reaction Ru(CH3)Cp(CO)2* + H* → RuCp(CO)2* + CH4* on Ru(0001) / harmonic transition-state theory on RPBE//rev-vdW-DF2 (remark: the path may rise further; only an estimate, as no saddle converged) / log10 of the forward rate coefficient in s⁻¹ per surface site at 200 °C, for unit coverages of the reactants 1.8 / log10 of the forward rate coefficient in s⁻¹ per surface site at 300 °C, for unit coverages of the reactants 3.9 / log10 of the forward rate coefficient in s⁻¹ per surface site at 400 °C, for unit coverages of the reactants 5.3 / log10 of the backward rate constant in site⁻¹ s⁻¹ at 300 °C and unit coverages -10.2
elementary step MoO$_2$I* + * → MoO$_2$* + I* on Mo(110) / harmonic transition-state theory on optB88-vdW//rev-vdW-DF2 (remark: the same calculation in rev-vdW-DF2 missed its lab check on barriers; a bond is so stretched that an adsorbate may be little more than its pieces) / 200 °C forward rate constant, log10(k/s⁻¹) 11.4 / 300 °C forward rate constant, log10(k/s⁻¹) 11.5 / 400 °C forward rate constant, log10(k/s⁻¹) 11.6
the reaction TiCpCl3* + AlI2* → TiCpCl2* + AlClI2* on Al-terminated Al3Ti(110) / harmonic transition-state theory on r2SCAN+rVV10//rev-vdW-DF2 (remark: the same calculation in rev-vdW-DF2 missed its lab check on barriers; may include the slab's own magnetism; the program warned about an electronic state; the path may rise further; only an estimate, as no saddle converged) / log10 of the forward rate coefficient in s⁻¹ per surface site at 200 °C, for unit coverages of the reactants 10.7 / log10 of the forward rate coefficient in s⁻¹ per surface site at 300 °C, for unit coverages of the reactants 10.9 / log10 of the forward rate coefficient in s⁻¹ per surface site at 400 °C, for unit coverages of the reactants 11.1 / log10 of the backward rate constant in site⁻¹ s⁻¹ at 300 °C and unit coverages 3.4
elementary step CH$_2$CH$_2$CHC* + * → CHCH$_2$CHC* + H* on Rh(211) / harmonic transition-state theory on r2SCAN+rVV10//rev-vdW-DF2 (remark: the same calculation in rev-vdW-DF2 missed its lab check on barriers; the slab's lower magnetic state isn't used) / 200 °C forward rate constant, log10(k/s⁻¹) 9.3 / 300 °C forward rate constant, log10(k/s⁻¹) 9.9 / 400 °C forward rate constant, log10(k/s⁻¹) 10.4 / log10 of the backward rate constant in site⁻¹ s⁻¹ at 300 °C and unit coverages 7.5
the reaction CH3CH2CH2CH2* → CH3CH2CH2CH* + H* on Ni(111) / harmonic transition-state theory on r2SCAN+rVV10//rev-vdW-DF2 (remark: the same calculation in rev-vdW-DF2 missed its lab check on barriers) / 200 °C forward rate constant, log10(k/s⁻¹) 8.5 / 300 °C forward rate constant, log10(k/s⁻¹) 9.3 / 400 °C forward rate constant, log10(k/s⁻¹) 9.9 / log10 of the backward rate constant in site⁻¹ s⁻¹ at 300 °C and unit coverages 7.6
elementary step CHCHCCCH* → CHCHC* + CHC* on NiSi(111) with mixed Ni/Si termination / harmonic transition-state theory on r2SCAN+rVV10//rev-vdW-DF2 (remark: the same calculation in rev-vdW-DF2 missed its lab check on barriers; no saddle was found on the path) / 200 °C forward rate constant, log10(k/s⁻¹) -4.0 / 300 °C forward rate constant, log10(k/s⁻¹) -0.8 / 400 °C forward rate constant, log10(k/s⁻¹) 1.5 / log10 of the backward rate constant in site⁻¹ s⁻¹ at 300 °C and unit coverages 2.4
decomposition of adsorbed Mo(HBr)NBr to adsorbed MoNBr and HBr over the Mo/N-terminated (001) surface of β-Mo$_2$N / harmonic transition-state theory on optB88-vdW//rev-vdW-DF2 (remark: the same calculation in rev-vdW-DF2 missed its lab check on barriers) / 200 °C forward rate constant, log10(k/s⁻¹) 10.4 / 300 °C forward rate constant, log10(k/s⁻¹) 10.7 / 400 °C forward rate constant, log10(k/s⁻¹) 11.0 / log10 of the backward rate constant in site⁻¹ s⁻¹ at 300 °C and unit coverages 8.8
reaction Ta(Cp)* → Ta* + (Cp)* on Al-terminated Al3Ta(110) / harmonic transition-state theory on optB88-vdW//rev-vdW-DF2 (remark: the same calculation in rev-vdW-DF2 missed its lab check on barriers) / 200 °C forward rate constant, log10(k/s⁻¹) -13.3 / 300 °C forward rate constant, log10(k/s⁻¹) -8.7 / 400 °C forward rate constant, log10(k/s⁻¹) -5.4 / log10 of the backward rate constant in site⁻¹ s⁻¹ at 300 °C and unit coverages 8.4